Simulation summary

elementary step cyclo[C(CH(CH3)2)CH(O)CHC(CH3)CHCH]* + O* -> cyclo[C(CH(CH3)2)CH(O)CHC(CH2)CHCH]* + OH* on the Ru(0001) surface by harmonic transition-state theory on RPBE//rev-vdW-DF2 => log₁₀(k1/s⁻¹), forward step, per site with θ = 1 for each adsorbed reactant, T = 200 °C 0.5, log₁₀(k1/s⁻¹), forward step, per site with θ = 1 for each adsorbed reactant, T = 300 °C 2.7, log₁₀(k1/s⁻¹), forward step, per site with θ = 1 for each adsorbed reactant, T = 400 °C 4.2, log10 of the reverse rate coefficient in s⁻¹ per surface site at 300 °C, for unit coverages of the reacting species 3.6